DFT results

r²SCAN predicts that Al$_{2}$In$_{2}$N$_{3}$As in Pm, No. 6 has a mean distance from Al to its 3 nearest neighbours of 1.945 Å.
r²SCAN predicts that Al$_{2}$Ag$_{2}$S$_{3}$Te in C2, No. 5 has a mean distance from Al to its 3 nearest neighbours of 2.269 Å.